First-principles data

Interstitial Ga in zinc-blende GaP (F-43m) (charge 0, spin 1/2, about Cs symmetry, nucleus: P with 5 Ga at 2.37 to 2.62 Å, 2.43 Å from the atom with the most spin, mean of 2 alike) was studied in PBEsol on HSE06 geometries (remark: this charge is never the stable one; the state is in doubt; the isotropic part lacks core polarization; in a test radical the isotropic part was over 25% off the all-electron value), where its isotropic ³¹P hyperfine coupling a equals 183 MHz and its axial ³¹P hyperfine coupling b (A∥ = a + 2b) equals 7.97 MHz.